In$_{8}$Au(100) surface (No. 139), d$_{slab}$ = 9.8 Å by HISS -> density of states N(E) averaged over approximately E$_{F}$ ± 0.2 eV 0.302 states/eV per atom